Ca2Mn2O7 (P-1)
functional: r2SCAN+U and HSE06
static dielectric constant: 12.8

Pb2OClF (Cmme), at 300 K
functional: r2SCAN
median speed (heat carriers along the best direction): 1.4 km/s
median lifetime (heat carriers along the best direction): 5.1 ps